Calculated properties

Crystal & System & Theory & Remark & Reaction energy from the separated reactants to the adsorbed products [eV] & Reaction energy including product desorption, relative to the separated reactants [eV] & Byproduct desorption energy, E_des [eV] \\
\hline
chlorinated m-HfO₂(1̄11) (2.3 terminal Cl/nm², 6.9 bridging Cl/nm²) & reaction Ru(tmm)(CO)3 → Ru(tmm)(CO)2* + CO (Ru(tmm)(CO)3 = tricarbonyl(trimethylenemethane)ruthenium), 1.31 nm² supercell & rev-vdW-DF2//r²SCAN+rVV10 & not checked against measurements; includes the strain of a crowded layer & 1.00 & 1.20 & 0.19 \\